HSE06 hybrid DFT gives Hf replacing Ti (HfTi) (3-fold site) in W₄Ti₄C₅ (R3m, No. 160) (site fraction 1/8) a ΔE_sub of 0.4 eV.
r2SCAN meta-GGA gives Cd replacing Zn (CdZn) (next to 1 Rh, 9 Ti and 4 Zn) in Zn₂RhTi₃ (P4mm, No. 99) (site fraction 1/8) a ΔE_sub of 0.7 eV.